DFT results

| formula | case | method | remark | result |
|---|---|---|---|---|
| gas-phase dissociation SiEt4 → SiEt3 + C2H5 | - | r²SCAN-D4//ωB97X-D3(BJ) | not checked against measurements | bond dissociation energy D_0 3.40 eV |
| GaAs (F-43m) with Si replacing 3.12% of the As atoms (6.9×10²⁰ cm⁻³) | periodically repeated neutral dopants, lattice constants fixed at the undoped r2SCAN values, no SOC | HSE06 on r²SCAN geometries | not checked against measurements | band velocity renormalization v/v<sub>undoped</sub> at the Fermi surface (corrected for Brillouin-zone folding) 1.01; retained spectral weight (unfolded band, Fermi surface) 93 %; relative Si weight in the band's Fermi-surface states 4.3 %; site-projected band weight at the Fermi surface (replaced atom, before doping) 2.3 % |